Crystal; Symmetry; Case; Functional; Remark; Highest Γ-point phonon frequency [cm⁻¹]
Ti3CoSi4; Pm, No. 6; -; PET-OMat-S (machine-learned potential); without LO-TO splitting; 456
Li2NbBiS6; R-3, No. 148; -; MACE-MPA-0 (machine-learned potential); "doubtful: it relaxed to a cell whose proportions differ from the given one's by over 8%; without LO-TO splitting"; 349
Ba2La2CdO6; I4/mmm, No. 139; -; PET-OMat-S (machine-learned potential); without LO-TO splitting; 720
SrSnCO; P3m1, No. 156; -; rev-vdW-DF2; without LO-TO splitting; 502
cubic strontium tin oxide; Pm-3m, No. 221; -; GGA-PBE; without LO-TO splitting; 653
CdCo3O4; Cm, No. 8; -; PET-OMat-S (machine-learned potential); "not the ground state; without LO-TO splitting"; 501
MgMnSb2; P4/nmm; -; PET-OMat-S (machine-learned potential); without LO-TO splitting; 199
GaTe; -; sheet; PET-MAD-S 1.6 (machine-learned potential); without LO-TO splitting; 289
BiSbS3; -; sheet; LDA; without LO-TO splitting; 282
tungsten diarsenide; P63/mmc, No. 194; -; GGA-PBE; without LO-TO splitting; 321
BaCaHfTiO6; I-4, No. 82; -; MACE-MPA-0 (machine-learned potential); without LO-TO splitting; 769
PbSrGe2O6; P4/mmm; -; r²SCAN; without LO-TO splitting; 693
Sc3Al2InN6; C2/m, No. 12; in the Sc3Al2GaN6 lattice; GGA-PBEsol; without LO-TO splitting; 669
carbon; -; nanosheet, isotropic in-plane strain of -1.6%; WC; without LO-TO splitting; 1686
WRe; Pm-3m; -; GGA-PBE; without LO-TO splitting; 90
NbN; Fm-3m; -; GGA-PBE; without LO-TO splitting; 372